First-principles data

TiO2 (titania) in Pmmn, #59 by r²SCAN+rVV10 -> min ω_opt(Γ) 107 1/cm, top of the phonon spectrum at Γ with the LO–TO correction applied 923 1/cm, lowest principal value of static ε_r 6.47
SnZnDy in P6_3/mmc, #194 by r²SCAN -> volume 22.9 Å3/atom
anti-PbCl2-type caesium selenide by HSE06+D3 -> computed VBM–CBM gap 3.03 eV
MnLiSb in P6_3mc, #186 by r²SCAN+rVV10 -> effective hole mass m_h* along the direction of largest mass 2.06 m0, splitting between the top two valence bands at the VBM 0.31 eV, smallest splitting between the lowest and next conduction bands near the conduction band minimum 0.00 eV, closest approach in energy of the top valence band to the next lower band around the VBM 0.00 eV
BeLaB3O7 in Pc, #7 by PBEsol -> formation energy from the elements -2.87 eV atom⁻¹
RbPd2As2 in Pnma by r²SCAN+rVV10 -> magnetization M 0.00 Bohr magnetons per atom
Rh4LaSr in F-43m, #216 by isotropic Eliashberg theory in r²SCAN -> superconducting T_c within the isotropic approximation to Eliashberg theory 0.7 K
PbCaCl4 in P4/mmm, #123 by r²SCAN+rVV10 -> static dielectric constant ε_0 15.7